An O atom (of a hydroxyl; neighbours In at 2.18 Å (which has 6 O), Zn at 2.20 Å (6 O), In at 2.25 Å (6 O); H at 0.978 Å; 0.98 Å from the defect) at interstitial H (charge +1; as a hydroxyl; nearest metals In at 2.6 Å, Zn at 2.6 Å, In at 2.6 Å, In at 2.6 Å and In at 2.7 Å) in amorphous 5:1:3 indium-gallium-zinc oxide was studied in LAK on r2SCAN geometries (remark: such values missed their lab check; a learned potential made the glass), where its quadrupole coupling C_Q of ¹⁷O equals -5.37 MHz and its field-gradient asymmetry η equals 0.17.

The etch step (*N)2(*NH)Si(OH) + HF(g) + H2O(g) → (*N)2SiF(OH)···*NH2 + H2O(g) (HF adding across the Si-N back bond (to *NH), with H2O as the proton's relay) on (0001)-oriented β-Si₃N₄ covered by NH₂ and NH species at respective areal densities of 6.0 and 6.0 per nm² (supercell cross-section 1.50 nm²) was studied in rev-vdW-DF2//r2SCAN+rVV10 (remark: not checked against measurements), where its co-adsorption energy of both molecules before reaction (negative if bound) equals -1.23 eV, its reaction energy (from the separated reactants to the separated products) equals 0.65 eV, its reaction energy (from the separated reactants to the separated products, at the best site found) equals 0.40 eV and its reaction energy (from the separated reactants to the adsorbed products, before desorption) equals -0.02 eV.

Within r2SCAN meta-GGA, the (10-14)[1-210] symmetric tilt grain boundary in hcp Zr (remark: not checked against measurements) is found to have a work of cleaving the perfect crystal on the boundary's planes of 3.73 J/m².

Within r2SCAN meta-GGA, polar orthorhombic (Pca21) ZrO2 with Ce on 18.8% of the cation sites (stress-free, one quasi-random Zr26Ce6O64 cell, uniform polarization reversal through the tetragonal structure) (remark: not checked against measurements) is found to have a switching barrier of 10.4 meV per formula unit, an energy of the reversed state relative to the start, with the dopants left in place of 1.1 meV per formula unit and a spontaneous polarization (half the charge switched along c) of 40.7 μC/cm².

A P atom occupying a Ga lattice site in cubic GaAs (charge +1, spin 1/2, about C3v symmetry, nucleus: Ga with 4 As at 2.45 to 2.46 Å, 6.16 Å from the atom with the most spin, mean of 6 alike) was studied in r2SCAN on HSE06 geometries, where its net spin on the atom (in its Voronoi cell) equals 0.008 electrons.

gaseous Rh(dmae) (name: (2-dimethylaminoethoxo)rhodium) was studied in ωB97M-V without VV10//ωB97X-D3(BJ) (remark: not checked against measurements; a ground state's spin is unsure; spin-contaminated), where its mean static electronic polarizability equals 14.6 Å³.

An H atom (neighbours Ga at 1.67 Å (which has 3 O), In at 2.04 Å (5 O), In at 2.40 Å (5 O); nearest O at 2.52 and 2.59 Å) at an O vacancy holding two H (charge +2; as one H on metal and a hydroxyl; the missing O was bonded to 2 In and 1 Ga; nearest metals Ga at 1.9 Å, In at 2.0 Å, In at 2.3 Å, Ga at 3.3 Å and Zn at 3.6 Å) in a-InGaZnO₄ (cooling rate 3 K/ps) was studied in r2SCAN meta-GGA (remark: such values missed their lab check, which had only other elements; a learned potential made the glass), where its quadrupole coupling C_Q of ²H equals 0.058 MHz and its field-gradient asymmetry η equals 0.45.

Within scalar-relativistic r2SCAN, a pair of neutral Li and Tc atoms in vacuum (lowest-energy electronic solution found, vs. two non-interacting atoms) (remark: not checked against measurements; r2SCAN's free Tc atom has a configuration that isn't the lowest in CCSD(T)) is found to have an interaction energy (2 Å apart) of -0.390 eV and an interaction energy (2.2 Å apart) of -0.913 eV.

The reaction O-[C2H6ClSi]* + Hf(NMe2)4 → O-Hf(NMe2)3* + [C2H6ClSi]NMe2 (Hf(NMe2)4 = tetrakis(dimethylamido)hafnium) at a full inhibitor layer of dichlorodimethylsilane (bound by SiMe2Cl2 + H* → SiC2H6Cl* + HCl; 2.8 per nm²), less one molecule per cell, on a-SiO₂ with an OH site density of 4.1 sites/nm² (cell footprint 1.45 nm², gas pressure set to 10 Pa) was studied in transition-state theory on r2SCAN+rVV10 (remark: not checked against measurements; from a constrained structure, not a true saddle; one patch of a glass that a learned potential made; the slab has a lower form; the true top may be higher; with estimated vibrations), where its log10 of the prefactor of the reaction from the adsorbed state in s⁻¹ (250 °C) equals 9.9 and its log10 of the rate constant of the reaction from the adsorbed state in s⁻¹ (250 °C) equals 2.6.

the aqueous [SnCl₆]²⁻ ion (oct., spin mult. 1) was studied in ωB97M-V/SMD//B3LYP-D4 with no outer waters, where its Wiberg bond order from Sn to Cl equals 0.57.

LiCaSn in P6̄m2 (crystal structure from r2SCAN) was studied in DFT (PBEsol), where its product ρλ of resistivity and mean free path (constant mean free path, along a) equals 31.6 ×10⁻¹⁶ Ω m², its product ρλ of resistivity and mean free path (constant mean free path, along c) equals 45.7 ×10⁻¹⁶ Ω m² and its product ρλ of resistivity and mean free path (constant mean free path, from the conductivity's mean over directions) equals 35.2 ×10⁻¹⁶ Ω m².

Within BEEF-vdW on rescaled rev-vdW-DF2 geometries, a single Ag dopant replacing a host atom 3.0 Å under the Ru(101̄0) surface (remark: the same calculation in rev-vdW-DF2 missed its lab check on pure metals) is found to have a substitution energy (Ag taken from solid Ag, Ru returned to solid Ru) of 1.97 eV and a segregation energy (from the like site 4.6 Å deep, negative if this site is favored) of 0.15 eV.

Within optB88-vdW//rev-vdW-DF2, CH₂OH/t-WSi₂(112) (Si-terminated) (remark: the same calculation in rev-vdW-DF2 missed its lab check) is found to have a formation energy (against CH4(g), H2O(g) and H2(g)) of 0.54 eV.

Within r2SCAN + harmonic transition-state theory, one additional Cl atom incorporated in an amorphous MoN matrix (avg. over cells, w/o tunneling) (remark: not checked against measurements; a site's energy may be too low, if the glass itself settled; a most stable site has a host atom moved to another place, and a lower one may have been missed; mostly host atoms move at a saddle, so the prefactor is poor; the glass itself settled at a site, which makes this unsure; leaves out a cell with no converged saddle; for H in metallic glasses such barriers are mostly above the measured ones; a learned potential made the glass; may be off by several orders of magnitude) is found to have a log10 of the diffusivity in m²/s (25 °C) of -87.2, a log10 of the diffusivity in m²/s (100 °C) of -71.2 and a log10 of the diffusivity in m²/s (400 °C) of -42.8.

CoSi₂ (110) in Fm3̄m was studied in RPBE//rev-vdW-DF2 (remark: not checked against measurements), where its surface energy equals 1.52 J/m².

polar orthorhombic (Pca21) Hf₀.₅Zr₀.₅O₂ with Ce on 6.25% of the cation sites (biaxially strained (-3%) (001) film, single Hf₁₅Zr₁₅Ce₂O₆₄ SQS, coherent polarization reversal by exchange of the polar and nonpolar spacer layers) was studied in HSE06 on r2SCAN+rVV10 geometries (remark: not checked against measurements), where its switching barrier equals 47.0 meV per formula unit.

Within B3LYP-D4/C-PCM, the third transition state in the aqueous oxidation of the Ge-Si bond of Ge(SiH3)F2-SiH3 (a cluster model of SiGe) by peracetic acid (3 further explicit waters, etchant at 1 mol/L, multistep oxidation; at this point: Ge-O forms, O-O breaks and H transfer) is found to have a Ge-Si distance (bond to the leaving group) of 3.111 Å, a magnitude of the imaginary frequency of 179 cm-1, a Ge-O distance (forming bond) of 2.884 Å and an angle between the forming bond and the bond to the leaving group of 33 degrees.

Within r2SCAN+rVV10, CH4 adsorbed on bare cubic TaN(100), distorted (coverage 0.65 per nm², intact) (remark: this method missed its lab check; the thin slab distorts; the surface is metastable, as it has a lower form) is found to have an adsorption energy (negative if bound) of -0.25 eV.

Within HSE06 on r2SCAN geometries, an O atom (bonded to 1 In, 1 Ga and 2 Zn at 1.84 to 2.13 Å) in amorphous In-Ga-Zn oxide (In:Ga:Zn = 3:1:2) (defect-free, quenched sample 2) (remark: such values missed their lab check; a learned potential made the glass) is found to have a quadrupole coupling C_Q of ¹⁷O of -2.32 MHz.

Within r2SCAN meta-GGA, wz-Al₀.₆₇Sc₀.₃₃N:Mg,Ti with 8.33% Mg and 8.33% Ti as percentages of all cation sites (fully relaxed, single Al₂₄Sc₁₆Ti₄Mg₄N₄₈ SQS, single domain) (remark: not checked against measurements) is found to have a piezoelectric constant e31 of -0.69 C/m², a piezoelectric constant e15 of -0.17 C/m² and a piezoelectric constant e31,f of a clamped film of -3.33 C/m².

the reaction C2H2* → 2 CH* on Al-terminated γ-TiAl(110) was studied in harmonic transition-state theory on RPBE//rev-vdW-DF2, where its log10 of the forward rate constant in s⁻¹ (200 °C) equals 10.0, its log10 of the forward rate constant in s⁻¹ (300 °C) equals 10.6, its log10 of the forward rate constant in s⁻¹ (400 °C) equals 11.0, its log10 of the backward rate constant in s⁻¹ (300 °C, per site at unit coverages) equals 5.9 and its log10 of the reaction probability per collision from the gas (300 °C) equals 0.0.

Within ωB97X-D3(BJ), gaseous Mo(O2CH)2⁺ (quartet, cation of: bis(formato)molybdenum) is found to have a zero-point energy of 1.316 eV.

Within r2SCAN + Boltzmann transport with a constant mean free path, YCu in Pm3̄m (crystal structure from r2SCAN) (remark: this method missed its lab check) is found to have an apparent carrier density from the size of the mean Hall coefficient at 295 K of 5.27 ×10²² cm⁻³ and a Hall mobility at 295 K per nm of mean free path of 1.05 cm²/(V s).

The initial uptake of tricarbonyl(trimethylenemethane)ruthenium after the inhibitor aniline (100 Pa; a layer with a one-molecule gap in each cell wherever it stays) on Ru(0001) (clean) vs. a-Ta₂O₅ (4.7 OH nm⁻²) (precursor gas at 10 Pa) was studied in transition-state theory on r2SCAN+rVV10 (no better than guessing on published processes) (remark: this method missed its lab check on sticking probabilities; first steps on ideal surfaces, not a film's selectivity; one patch of a glass that a learned potential made; the limits are for a further step that takes 1 s or no time; the slab has a lower form; this approach missed its lab check on selectivity; uptake on Ru(0001) may be too high; uptake on Ta2O5 may be too low), where its lower limit of log10 of the uptake rate on Ru(0001) over that on Ta2O5 (150 °C) equals 7.5, its lower limit of log10 of the uptake rate on Ru(0001) over that on Ta2O5 (250 °C) equals 11.3, its lower limit of log10 of the uptake rate on Ru(0001) over that on Ta2O5 (350 °C) equals 10.4, its upper limit of log10 of the uptake rate on Ru(0001) over that on Ta2O5 (150 °C) equals 8.7, its upper limit of log10 of the uptake rate on Ru(0001) over that on Ta2O5 (250 °C) equals 13.5 and its upper limit of log10 of the uptake rate on Ru(0001) over that on Ta2O5 (350 °C) equals 14.2.